Calculated properties

r2SCAN run on tetragonal Ti4Si3As5 (P-42m, no. 111) finished: net magnetic moment = 0.00 μB/atom
PBEsol run on rhombohedral Zr3GaC2Sb (R3m, no. 160) finished: shear modulus = 78 GPa, Young's modulus = 197 GPa